Computed values

A neutral Ru-on-Co antisite (next to 4 Co, 4 Ru and 4 Ta) in Ta2Ru3Co3 in P4mm (32-atom cell, from the pure elements) was studied in r²SCAN, where its E_form equals -0.11 eV.

Within PET-OMAD-S (machine-learned potential), a neutral missing N atom (site 2 of 3) in C5Hf6N3Ta2 in Pm (32-atom cell, chemical potentials of the pure elements) is found to have an E_form of 2.79 eV.

A neutral S vacancy (site 1 of 4) in Ti2TaMoS8 in Imm2 (24-atom cell, from the pure elements) was studied in TM (remark: doubtful: it includes the strain energy of another functional's geometry), where its E_form equals 3.39 eV.

Neutral H in an interstitial position in La2O6PdSc in C2/m (30-atom cell, chemical potentials of the pure elements) was studied in vdW-DF2 (remark: doubtful: it includes the strain energy of another functional's geometry), where its E_form equals 0.36 eV.

A neutral F interstitial in ZnTiN2 in I-42d (40-atom cell, from the pure elements) was studied in PBEsol, where its E_form equals 0.19 eV.

A neutral N-on-Br antisite in Ba2BrCIN2 in Cm (28-atom cell, chemical potentials of the pure elements) was studied in SevenNet-l3i5+D3(BJ) (machine-learned potential), where its E_form equals 6.26 eV.

A neutral In-on-Se antisite (next to 1 Ge and 3 In) in GeIn4Se8Sn in R3m (28-atom cell, chemical potentials of the pure elements) was studied in optB88-vdW (remark: doubtful: it includes the strain energy of another functional's geometry), where its E_form equals 1.15 eV.

Within PBEsol, a neutral Al-on-P antisite (next to 4 Al) in Al3As3In2P2 in Cm (30-atom cell, chemical potentials of the pure elements) is found to have an E_form of 3.67 eV.

A neutral Hf vacancy (12-fold site) in Hf5Se4 in I4/m (27-atom cell, Hf-rich) was studied in r²SCAN, where its E_form equals 1.27 eV.

A neutral Sn vacancy in MgCu2SnSe4 in I-42m (32-atom cell, from the pure elements) was studied in PBEsol (remark: doubtful), where its E_form equals 3.25 eV.

A neutral missing Dy atom in L21 Ag2DyIn (32-atom cell, chemical potentials of the pure elements) was studied in PET-OMat-S (machine-learned potential), where its E_form equals 2.05 eV.

Within PBEsol, a neutral La vacancy (next to 16 Al) in La2AgAl7 in P4mm (40-atom cell, from the pure elements) is found to have an E_form of 3.74 eV.